First-principles data

DFT (PBEsol) gives Ni at the Al position in wurtzite aluminum nitride (P63mc) (q = -2, 1 unpaired spin) a distance between Ni and its 2 nearest N neighbours of 1.98 Å, a distance between Ni and its 3rd closest N neighbor of 2.00 Å and an interatomic distance r(Ni–N) to the 4th closest N atom of 2.27 Å.